Calculated properties

TiCu2 (space group Cmcm), (001) surface, 4.4 Å film
functional: r2SCAN
surface energy: 1.73 J/m²

Be3 Ga1 (space group P-6m2, #187)
functional: PBEsol
lattice constant c: 8.447 Å